Calculated properties

We ran r²SCAN+rVV10 on NbMo3SSe7 in P3m1 and found that its lattice constant a is 3.327 Å and its lattice constant c is 25.92 Å.

We ran r²SCAN+D3(BJ) on BiScSb2Te6 in R3m, #160 and found that its lattice constant a is 4.262 Å and its lattice constant c is 62.17 Å.

When Au at the Pt position (Au_Pt) in niobium platinum silicide Nb2PtSi2 in C2/m, #12 (1 in 6) is calculated with DFT (r2SCAN), the lattice constant a is 10.18 Å, the lattice constant b is 3.754 Å, the lattice constant c is 9.328 Å, the mean distance from the doped site to its 4 nearest neighbours is 2.455 Å and the change in volume per atom is 0.446 %.

When Sb at the Sn position (Sb_Sn) in intermetallic Ti3Sn in Pm-3m, #221 (1 in 8) is calculated with DFT (r2SCAN), the lattice constant a is 4.154 Å, the mean distance from the doped site to its 12 nearest neighbours is 2.931 Å and the change in volume per atom is -0.066 %.

When Lu substituting for La in LaSc3O6 in R3 (1 in 4) is calculated with DFT (r2SCAN), the lattice constant a is 5.513 Å, the lattice constant c is 14.31 Å, the mean distance from the doped site to its 3 nearest neighbours is 2.190 Å and the change in volume per atom is -1.106 %.

We ran DFT (r2SCAN) on MnAl2 in Fddd (remark: doubtful: the cell's symmetry or starting geometry may have kept it from a lower structure) and found that its lattice constant a is 4.794 Å, its lattice constant b is 8.019 Å and its lattice constant c is 8.808 Å.

When Sn at the In position (Sn_In) in InPS2Se2 in P1, #1 (1 in 6) is calculated with DFT (r2SCAN), the lattice constant a is 6.023 Å, the lattice constant b is 5.919 Å, the lattice constant c is 6.140 Å, the mean distance from the doped site to its 4 nearest neighbours is 2.686 Å and the change in volume per atom is 0.914 %.

We ran DFT (r2SCAN) on Sb substituting for Ge (3-fold site) in Hf2Ge3SiN8 in Cm (1 in 6) and found that its lattice constant a is 10.30 Å, its lattice constant b is 5.988 Å, its lattice constant c is 6.120 Å, its mean distance from the doped site to its 3 nearest neighbours is 2.036 Å and its change in volume per atom is 3.181 %.

We ran DFT (r2SCAN) on Sb at the Cu position (Sb_Cu) in T′-phase CuLa2O4 (1 in 5) and found that its lattice constant a is 4.033 Å, its lattice constant c is 12.65 Å, its mean distance from the doped site to its 4 nearest neighbours is 2.105 Å and its change in volume per atom is 2.344 %.

We ran r²SCAN+rVV10 on Sb at the Se position (Sb_Se) (site 2 of 2) in W3Se2Te4 in P3m1, #156 (1 in 8) and found that its lattice constant a is 3.464 Å, its lattice constant c is 21.47 Å, its mean distance from the doped site to its 3 nearest neighbours is 2.754 Å and its change in volume per atom is 0.670 %.

When SrCsCO3F in Amm2, #38 is calculated with DFT (r2SCAN), the lattice constant a is 4.947 Å, the lattice constant b is 5.370 Å and the lattice constant c is 9.302 Å.

When ordered Sc2In0.5Al0.5 in Amm2, #38 is calculated with DFT (r2SCAN), the lattice constant a is 6.240 Å, the lattice constant b is 4.960 Å, the lattice constant c is 8.596 Å, the density is 4.015 g/cm³, the mean distance to the nearest neighbour is 2.923 Å and the mean distance from Al to its 11 nearest neighbours is 3.117 Å.

We ran DFT (r2SCAN) on Mo substituting for Zr in C15 ZrCr2 in Fd-3m (1 in 8) and found that its lattice constant a is 7.049 Å, its mean distance from the doped site to its 16 nearest neighbours is 2.930 Å and its change in volume per atom is -1.786 %.

We ran DFT (r2SCAN) on Be at the Si position (Be_Si) in yttrium silicide YSi2 in P6/mmm, #191 (1 in 16) and found that its lattice constant a is 4.036 Å, its lattice constant c is 4.003 Å, its mean distance from the doped site to its 3 nearest neighbours is 2.239 Å and its change in volume per atom is -1.615 %.

We ran DFT (r2SCAN) on Sn at the Sb position (Sn_Sb) in AlHf4C2Sb in P-6m2, #187 (1 in 4) and found that its lattice constant a is 3.313 Å, its lattice constant c is 14.18 Å, its mean distance from the doped site to its 12 nearest neighbours is 3.163 Å and its change in volume per atom is -0.058 %.

When SnCd12Si11P18As6 in P1, #1 is calculated with hybrid DFT (HSE06), the lattice constant a is 10.56 Å, the lattice constant b is 10.56 Å and the lattice constant c is 11.58 Å.

When Si at the Sn position (Si_Sn) in tin selenide SnSe5 in C2/m, #12 (1 in 6) is calculated with r²SCAN+D3(BJ), the lattice constant a is 12.58 Å, the lattice constant b is 3.770 Å, the lattice constant c is 6.411 Å, the mean distance from the doped site to its 6 nearest neighbours is 2.482 Å and the change in volume per atom is -1.301 %.

When P at the O position (P_O) in H2MnOCl2 in Pnma, #62 (12.5% P) is calculated with DFT (r2SCAN), the lattice constant a is 9.047 Å, the lattice constant b is 3.672 Å, the lattice constant c is 11.76 Å, the mean distance from the doped site to its 2 nearest neighbours is 1.414 Å and the change in volume per atom is 1.722 %.

When Pt substituting for Ag (site 1 of 3) in Ba2Ag4Zn3Ga in C222 (1 in 12) is calculated with DFT (r2SCAN), the lattice constant a is 6.568 Å, the lattice constant b is 6.805 Å, the lattice constant c is 10.33 Å, the mean distance from the doped site to its 4 nearest neighbours is 2.563 Å and the change in volume per atom is -0.866 %.

When Hf3Nb3TiC7 in Cm is calculated with DFT (r2SCAN), the lattice constant a is 5.552 Å, the lattice constant b is 3.205 Å and the lattice constant c is 18.36 Å.

We ran DFT (r2SCAN) on Sn at the Ga position (Sn_Ga) in intermetallic TiRhPdGa in I-4m2, #119 (1 in 8) and found that its lattice constant a is 4.002 Å, its lattice constant c is 7.280 Å, its mean distance from the doped site to its 12 nearest neighbours is 2.804 Å and its change in volume per atom is 1.402 %.

We ran hybrid DFT (HSE06) on Sn at the Si position (Sn_Si) (site 3 of 3) in δ-SrSiO3 (1 in 6) and found that its lattice constant a is 7.013 Å, its lattice constant b is 7.049 Å, its lattice constant c is 10.03 Å, its mean distance from the doped site to its 4 nearest neighbours is 1.936 Å and its change in volume per atom is 3.335 %.

When Cu at the Nb position (Cu_Nb) in cubic double perovskite NbAlSr2O6 (1 in 4) is calculated with DFT (r2SCAN), the lattice constant a is 7.746 Å, the mean distance from the doped site to its 6 nearest neighbours is 1.907 Å and the change in volume per atom is -1.669 %.

When Mg substituting for Sn in Ca2SnO4 in Pbam (1 in 4) is calculated with DFT (r2SCAN), the lattice constant a is 5.778 Å, the lattice constant b is 9.580 Å, the lattice constant c is 3.274 Å, the mean distance from the doped site to its 6 nearest neighbours is 2.144 Å and the change in volume per atom is -0.560 %.